Computed values

Task: estimate the ωB97M-V//ωB97X-D3(BJ) result for the gas-phase dissociation MoCl5(NHMe)⁺ → MoCl4(NHMe) + Cl⁺ (remark: not checked against measurements; the ion is at best metastable).
Answer: dissociation energy at 0 K 5.01 eV

Task: estimate the ωB97M-V//ωB97X-D3(BJ) result for the gas-phase dissociation CoCl2(OMe2)⁺ → CoCl(OMe2)⁺ + Cl (remark: not checked against measurements).
Answer: dissociation energy at 0 K 1.76 eV

Task: estimate the ωB97M-V//ωB97X-D3(BJ) result for the gas-phase dissociation Ti(vinyl)(OMe)3⁻ → Ti(OMe)3 + C2H3⁻ (remark: not checked against measurements).
Answer: dissociation energy at 0 K 2.62 eV

Q: What does ωB97M-V//ωB97X-D3(BJ) give for the gas-phase dissociation AlCl2(OPh)⁻ → AlCl(OPh)⁻ + Cl (remark: not checked against measurements)?
A: The dissociation energy at 0 K is 3.85 eV.

Q: What does ωB97M-V//ωB97X-D3(BJ) give for the gas-phase dissociation CrMe2⁺ (rearranged) → CrMe⁺ + CH3 (remark: not checked against measurements)?
A: The dissociation energy at 0 K is 2.95 eV.

Task: estimate the ωB97M-V//ωB97X-D3(BJ) result for the gas-phase dissociation ZrCl4(PMe3)⁻ → ZrCl3(PMe3) + Cl⁻ (remark: not checked against measurements).
Answer: dissociation energy at 0 K 2.48 eV

Q: What does ωB97M-V//ωB97X-D3(BJ) give for the gas-phase dissociation InMe2(vinyl)⁺ → InMe2 + C2H3⁺ (remark: not checked against measurements)?
A: The dissociation energy at 0 K is 3.40 eV.

Q: What does ωB97M-V//ωB97X-D3(BJ) give for the neutral loss of SnO from rearranged gaseous SnOI⁺ yielding I⁺ (remark: not checked against measurements)?
A: The dissociation energy at 0 K is 3.49 eV.